Simulation summary

Within DFT (r2SCAN), Pt9CrSb2 [P4/mmm] is found to have a Sb 5p PDOS per atom integrated over occupied states of 3.0 and a Sb 5p-band center vs. EF (occupied states) of -5.99 eV.

C21H10BrClMnNO4 [P-1] was studied in r²SCAN+rVV10, where its Cl 3p PDOS per atom integrated over occupied states equals 5.1 and its centre of gravity of the occupied Cl 3p states with respect to the top of the valence band equals -3.28 eV.

Within DFT (r2SCAN), Ga2AuCuSe4 [I-42m] is found to have a Cu 3d PDOS per atom integrated over occupied states of 9.8, a Cu 3d-band center vs. EF (occupied states) of -2.03 eV, an Au 5d PDOS per atom integrated over occupied states of 9.7, an Au 5d-band center vs. EF (occupied states) of -3.61 eV, a Ga 4s PDOS per atom integrated over occupied states of 1.1 and a Ga 4s-band center vs. EF (occupied states) of -7.91 eV.

Within DFT (r2SCAN), AuK2PO4 [P21/m] is found to have a K 3p PDOS per atom integrated over occupied states of 6.0, a centre of gravity of the occupied K 3p states with respect to the top of the valence band of -13.27 eV, an Au 5d PDOS per atom integrated over occupied states of 9.5, a centre of gravity of the occupied Au 5d states with respect to the top of the valence band of -3.46 eV, a P 3p PDOS per atom integrated over occupied states of 1.1 and a centre of gravity of the occupied P 3p states with respect to the top of the valence band of -6.40 eV.